crystal & functional & remark & result \\
\hline
a-Si0.85Ge0.15Ox & r²SCAN with HSE06's shift & a learned potential made the glass & calculated Tauc gap 6.304 eV; refractive index at 633 nm 1.491 \\
a-Sb0.48Te0.4Ge0.12 & r²SCAN with HSE06's shift & a learned potential made the glass; this method failed a lab check: Tauc gap, between like materials & calculated Tauc gap 0.313 eV \\
a-Al0.45Ge0.39B0.16O1.7 & r²SCAN with HSE06's shift & a learned potential made the glass & calculated Tauc gap 4.788 eV; refractive index at 633 nm 1.678 \\
a-Te0.39Sb0.36Se0.25 & r²SCAN with HSE06's shift & a learned potential made the glass; this method failed a lab check: Tauc gap, between like materials & calculated Tauc gap 0.887 eV \\
a-Te0.72Si0.28 & r²SCAN with HSE06's shift & a learned potential made the glass; this method failed a lab check: Tauc gap, between like materials & calculated Tauc gap 1.263 eV \\
a-Te0.63As0.37 & r²SCAN with HSE06's shift & a learned potential made the glass; this method failed a lab check: Tauc gap, between like materials & calculated Tauc gap 0.625 eV \\
amorphous Ta52Al48 oxide & r²SCAN with HSE06's shift & a learned potential made the glass & calculated Tauc gap 4.883 eV; refractive index at 633 nm 1.919 \\
amorphous Ta73Ti22Bi5 oxide & r²SCAN with HSE06's shift & a learned potential made the glass & calculated Tauc gap 4.338 eV; refractive index at 633 nm 2.178 \\
a-Al0.41Ca0.27Ge0.21Si0.11O1.52 & r²SCAN with HSE06's shift & a learned potential made the glass & calculated Tauc gap 5.061 eV; refractive index at 633 nm 1.684 \\
amorphous Hf91Sc9 oxynitride with 29% N & r²SCAN with HSE06's shift & a learned potential made the glass & calculated Tauc gap 3.755 eV; refractive index at 633 nm 2.320 \\
amorphous Si67P28K5 oxide & r²SCAN with HSE06's shift & a learned potential made the glass & calculated Tauc gap 7.585 eV; refractive index at 633 nm 1.477 \\
amorphous Al61Y39 oxide & r²SCAN with HSE06's shift & a learned potential made the glass & calculated Tauc gap 5.765 eV; refractive index at 633 nm 1.807 \\
amorphous Si62B26Ge12 oxide & r²SCAN with HSE06's shift & a learned potential made the glass & calculated Tauc gap 6.553 eV; refractive index at 633 nm 1.501 \\
amorphous Si46Te54 & r²SCAN with HSE06's shift & a learned potential made the glass; this method failed a lab check: Tauc gap, between like materials & calculated Tauc gap 1.171 eV \\
a-B0.4Si0.24Al0.23Ti0.13O1.69 & r²SCAN with HSE06's shift & a learned potential made the glass & calculated Tauc gap 4.753 eV; refractive index at 633 nm 1.603 \\
amorphous Sb24As21Ge16Se39 & r²SCAN with HSE06's shift & a learned potential made the glass; this method failed a lab check: Tauc gap, between like materials & calculated Tauc gap 0.944 eV \\
a-Se0.66As0.26Ge0.08 & r²SCAN with HSE06's shift & a learned potential made the glass; this method failed a lab check: Tauc gap, between like materials & calculated Tauc gap 1.732 eV \\
a-Al0.78Mg0.22O1.39 & r²SCAN with HSE06's shift & a learned potential made the glass & calculated Tauc gap 5.238 eV; refractive index at 633 nm 1.664 \\
a-B0.67Al0.18Si0.15O1.58 & r²SCAN with HSE06's shift & a learned potential made the glass & calculated Tauc gap 7.495 eV; refractive index at 633 nm 1.504 \\
a-Ta0.52Al0.35Zr0.13O2.08 & r²SCAN with HSE06's shift & a learned potential made the glass & calculated Tauc gap 4.926 eV; refractive index at 633 nm 1.983 \\
amorphous boron silicon barium oxynitride (Si/(B+Si+Ba) = 0.33, Ba/(B+Si+Ba) = 0.27, N/(N+O) = 0.06) & r²SCAN with HSE06's shift & a learned potential made the glass & calculated Tauc gap 5.780 eV; refractive index at 633 nm 1.627 \\
a-Si0.57Al0.16Mg0.16Sr0.11O1.65 & r²SCAN with HSE06's shift & a learned potential made the glass & calculated Tauc gap 6.178 eV; refractive index at 633 nm 1.557 \\
a-Al0.64Zr0.3Hf0.06O1.68 & r²SCAN with HSE06's shift & a learned potential made the glass & calculated Tauc gap 5.468 eV; refractive index at 633 nm 1.892 \\
a-S0.63Se0.24P0.13 & r²SCAN with HSE06's shift & a learned potential made the glass; this method failed a lab check: Tauc gap, between like materials & calculated Tauc gap 2.045 eV \\